## hydrogenated amorphous silicon carbide (SiC:H) with 42% H (modelled as Si40C44H60), reaction Si-CH3 + NH3 → Si-NH2 + CH4 of one molecule with one Si-CH3 bond, at one 1.88 Å bond picked as typical, with the attacked Si bonded to 4 C, and the leaving C to 3 H and 1 Si at angles of 106°, 108° and 120° to the bond
rev-vdW-DF2 on r²SCAN+rVV10 geometries results
remark: the same calculation in r2SCAN+rVV10 missed its lab check on reaction energies; the glass is a bond-switching model
reaction energy (relative to the gas-phase molecule and pristine glass, by-product in the gas phase, negative if exothermic): -0.69 eV

## Ge(100)(2×1) with two H atoms per dimer (one on each Ge), etch step (*Ge)2(*GeH)GeH + H2O(g) + NH3(g) → (*Ge)2(*GeH)Ge(OH) + H2(g) + NH3(g) (H2O replacing H, with NH3 as the proton's relay), periodic slab with a lateral area of 1.28 nm²
HSE06-D3(BJ)//r²SCAN+rVV10 results
remark: r2SCAN+rVV10 missed its lab check on barriers
activation barrier relative to the adsorbed reactants: 1.54 eV
saddle-point energy relative to the separated-reactant asymptote: 0.86 eV
reverse activation barrier with respect to the adsorbed final state: 1.21 eV
overall E_a (max. rise from any state to a later one, incl. desorption): 1.54 eV

## gaseous BCl2(OPh), name: dichloro(phenoxy)borane
binary-encounter-Bethe (BEB) theory on Hartree-Fock orbitals with an ωB97M-V threshold results
remark: not checked against measurements
electron-impact TICS at 10 eV: 0.181 Å²
electron-impact TICS at 12 eV: 0.830 Å²
electron-impact TICS at 15 eV: 2.52 Å²
electron-impact TICS at 20 eV: 6.64 Å²
electron-impact TICS at 30 eV: 13.1 Å²
electron-impact TICS at 50 eV: 18.9 Å²

## gaseous Zn(NHMe)2, name: bis(methylamido)zinc
CCSD(T)//ωB97X-D3(BJ) results
remark: not checked against measurements; the ion is at best metastable
electron affinity E(optimized neutral) − E(optimized anion): -0.28 eV
vertical electron detachment energy of the anion: 0.85 eV

## AlAs, point defect Ga_Al, neutral charge state
HSE06 (partly with r²SCAN force constants) + T-matrix and Boltzmann transport results
remark: the same calculation in r2SCAN missed its lab check
defect concentration n_d that lowers κ_L by 10% at 300 K: 1.2e+19 cm⁻³
defect concentration n_d that lowers κ_L by 50% at 300 K: 1.7e+20 cm⁻³

## the aqueous cleavage of the Si-N bond of Si(OH)3-NH2 (a cluster model of silicon nitride) by water (helped by F⁻), 3 further explicit waters, etchant at 1 mol/L, associative path
LC-ωPBE-D3(BJ)/SMD//B3LYP-D4 results
remark: this method missed its lab check; a lower path may exist; ωB97M-V's Si-N barriers are far below those from measured etch rates
effective activation Gibbs energy at 25 °C (maximum rise above the lowest preceding minimum, reactants included): 62.9 kJ/mol
log10 of the pseudo-first-order Eyring rate constant per bond in s⁻¹ at 25 °C and 1 mol/L etchant: 1.8

## amorphous In-Ga-Zn oxide (In:Ga:Zn = 1:3:2), O atom (bonded to 1 In, 1 Ga and 2 Zn; 3.61 Å from the defect) at an O vacancy holding two H (charge 0; as two H on metals; the missing O was bonded to 1 Ga and 3 Zn; nearest metals Ga at 1.8 Å, Zn at 2.0 Å, Zn at 2.2 Å, Zn at 2.2 Å and Ga at 3.0 Å)
LAK on r²SCAN geometries results
remark: such values missed their lab check; a learned potential made the glass
oxygen-17 quadrupolar coupling C_Q: -1.71 MHz

## gas-phase dissociation Co(CO)2(NO)(NCMe)⁻ → Co(CO)2(NO)⁻ + MeCN, NCMe: acetonitrile
ωB97M-V//ωB97X-D3(BJ) results
remark: not checked against measurements; spin-contaminated; the ion is at best metastable
E_diss at 0 K: -0.54 eV